Simulation summary

Zn3SbI2Cl [Pm] by HSE06 => theoretical band gap 1.57 eV
AlZnYGe2 [P3m1] by r2SCAN => theoretical band gap 0.00 eV